GGA-PBEsol predicts that tetragonal CoNiSi4 [P4/mmm] has a mean atomic volume of 12.7 Å3/atom.
r²SCAN predicts that tetragonal ordered Sr0.5Ba0.5HfO3 [P4/mmm] has a mean atomic volume of 14.1 Å3/atom.
PBE+D3 predicts that Li2InSb [P4/mmm] has a mean atomic volume of 19.8 Å3/atom.
r²SCAN gives tetragonal La4BiSbO4 [P4/mmm] (1 + 1 superlattice) a mean atomic volume of 23.3 Å3/atom.
GGA-PBE predicts that monoclinic PdRuNi2Ge2Si2 [Pm] (1 + 1 superlattice) has a mean atomic volume of 14.0 Å3/atom.
GGA-PBEsol gives LaYH2O4 [Pm] (1 + 1 superlattice) a mean atomic volume of 11.9 Å3/atom.
RPBE predicts that RbKCl2 [P4/mmm] (2 + 2 superlattice) has a mean atomic volume of 32.8 Å3/atom.
PET-OMAD-S (machine-learned potential) gives hexagonal NbWAlC [P6_3mc] a mean atomic volume of 13.7 Å3/atom.